At the HSE06 on r2SCAN geometries level, an In atom (bonded to 6 O; 3.15 Å from the defect) (the higher in coupling of 2 such) at interstitial H (charge -1; as a hydroxyl; nearest metals Zn at 2.5 Å, In at 2.7 Å, Zn at 2.7 Å, Zn at 2.8 Å and In at 3.1 Å) in amorphous In-Ga-Zn oxide (In:Ga:Zn = 2:1:3) (remark: such values missed their lab check, which had only other elements; a learned potential made the glass; metals trap two of the electrons, and in HSE06 such forms are almost never as stable as charge +1; includes a lasting rearrangement of the glass) shows a ¹¹⁵In NQCC (C_Q) of 157 MHz.